Calculated properties

At the PBE0-D3(BJ)//ωB97X-D3(BJ) level, the reactant complex of the gas-phase oxidative addition Ir(EtCp)(CO) + SiH2Cl2 → Ir(SiH2Cl)(EtCp)Cl(CO) (triplet) (remark: not checked against measurements; strong spin-orbit coupling is left out) shows a ΔH(298 K) relative to separated reactants of -31.0 kJ/mol.

At the PBE0-D3(BJ)//ωB97X-D3(BJ) level, the initial complex of TiHCl3 with BH3 on the gas-phase ligand-exchange pathway to TiH2Cl2 + BH2Cl (singlet) (remark: not checked against measurements) shows a ΔH(298 K) relative to separated reactants of -202.1 kJ/mol.

At the PBE0-D3(BJ)//ωB97X-D3(BJ) level, the encounter complex of InCl3 and SiHCl preceding the gas-phase insertion that yields In(SiHCl2)Cl2 (singlet) (remark: not checked against measurements) shows a ΔH(298 K) relative to separated reactants of -106.5 kJ/mol.

According to PW6B95-D3(BJ)//ωB97X-D3(BJ), the pre-reactive complex for the protonolysis reaction TaH2F3 + H2 → TaH3F2 + HF in the gas phase (singlet) (remark: not checked against measurements) has a ΔH(298 K) relative to separated reactants of -23.7 kJ/mol.